We ran DFT-PBEsol on tetragonal Nb1 Sn1 (I4/mmm, tetragonal) (uniaxial [001] strain of +1.6%) and found that its theoretical bandgap energy is 0.00 eV. When tetragonal Mg1 Mn1 Se2 (P-4m2, tetragonal) (at a pressure of 1.5 GPa) is calculated with DFT-HSE06, the theoretical bandgap energy is 2.55 eV. We ran HSE06+D3(BJ) on orthorhombic C6H4IN3 (Fdd2, orthorhombic) and found that its theoretical bandgap energy is 4.02 eV. When rhombohedral Au1 Cd6 (R-3, rhombohedral) is calculated with DFT-HSE06, the theoretical bandgap energy is 0.00 eV. When Ag2POF5 (Imm2) is calculated with DFT-r2SCAN, the theoretical bandgap energy is 2.37 eV. When orthorhombic Co1 O3 Ti1 (Pnma, orthorhombic) is calculated with PBEsol+DMFT, the theoretical bandgap energy is 2.77 eV. When Co1 O3 Ti1 (R-3) is measured, the band gap is 2.28 eV. When monoclinic C18H14N2S4 (P21/c, monoclinic) (ε_biax = +0.5% in the (100) plane) is calculated with HSE06+D3(BJ), the theoretical bandgap energy is 3.01 eV. When trigonal Mo1 Nb2 S8 Zr1 (P3m1, trigonal) is calculated with DFT (LDA), the theoretical bandgap energy is 0.00 eV. When rhombohedral Cl3 In1 K1 (R-3, rhombohedral) is calculated with DD-PBE0, the theoretical bandgap energy is 4.10 eV. We ran OFR2 on monoclinic Au2 Cu1 Ni3 Sn2 (Pm, monoclinic) and found that its theoretical bandgap energy is 0.00 eV. When tetragonal Cu1 Ga2 Pt1 Sr1 (P4/nmm, tetragonal) (ε_biax = +0.5% in the (001) plane) is calculated with DFT-r2SCAN, the theoretical bandgap energy is 0.00 eV. We ran evGW0@r2SCAN on CuAu-ordered CuInS2 (P-4m2) (+1.6% biaxial strain in the (001) plane) and found that its theoretical bandgap energy is 0.46 eV. Experimentally, unstrained CuInS2 (I-42d) has a band gap of 1.55 eV (bulk). When orthorhombic As4 Cd2 Ge1 Sn1 (Ama2, orthorhombic) is calculated with DFT-HSE06, the theoretical bandgap energy is 0.00 eV. We ran DFT-r2SCAN on orthorhombic Mg1 O5 V2 (Cmcm, orthorhombic) (at a pressure of 3 GPa) and found that its theoretical bandgap energy is 1.25 eV. When IrNi3Cu4 (Cmm2) is calculated with HISS, the theoretical bandgap energy is 0.00 eV. When rhombohedral Ir1 Pd3 Y2 (R-3m, rhombohedral) is calculated with BEEF-vdW, the theoretical bandgap energy is 0.00 eV. When tetragonal Br4 C1 (I-42m, tetragonal) (at a pressure of 1 GPa) is calculated with HSE06+D3, the theoretical bandgap energy is 3.99 eV. When orthorhombic Bi2 Ga1 Sc1 (Ama2, orthorhombic) (using the GaAlBi2 cell parameters) is calculated with DFT-HSE06, the theoretical bandgap energy is 0.80 eV. We ran DFT-PBEsol on tetragonal Ce2 O1 Sn1 (P4/nmm, tetragonal) and found that its theoretical bandgap energy is 0.00 eV. When orthorhombic Ge2 Nb2 Pd1 Pt1 (Pmc21, orthorhombic) is calculated with rev-vdW-DF2, the theoretical bandgap energy is 0.00 eV. When tetragonal Ge2 Ir1 La1 Mg1 (I-4m2, tetragonal) (uniaxial [001] strain of +1.2%) is calculated with rMGGAC, the theoretical bandgap energy is 0.00 eV. When monoclinic Ga1 N8 Sc1 Y6 (P2/m, monoclinic) (ε_biax = +3% in the (001) plane) is calculated with LAK, the theoretical bandgap energy is 0.91 eV. When CoAu2Cu3Sn6 (P3m1) is calculated with DFT-HSE06, the theoretical bandgap energy is 0.00 eV. When monoclinic As1 B4 N1 P2 (Pm, monoclinic) is calculated with DFT-PBEsol (remark: doubtful: the gap is so narrow that the bands may be crossed or inverted), the theoretical bandgap energy is 0.12 eV.